Simulation summary

- SrAl$_2$Te$_2$Se$_2$ in Cccm: r²SCAN+rVV10 mean Bader basin volume (Sr) 21.1 Å³, mean Bader basin volume (Al) 6.9 Å³, mean Bader basin volume (Te) 46.3 Å³, mean Bader basin volume (Se) 40.1 Å³